one-shot HSE06 on r²SCAN+rVV10 orbitals and geometries run on 6-cation-layer unsupported (101) slab of anatase TiO2 (space group I41/amd), 2×1 cell, bare, 1 Zn and 1 V_O per 39 Å² cell with Zn substituted for Ti, dopants in the outermost cation layer (remark: not checked against measurements) finished: solution energy (taking up wurtzite ZnO and giving off rutile TiO2) = 0.755 eV per Zn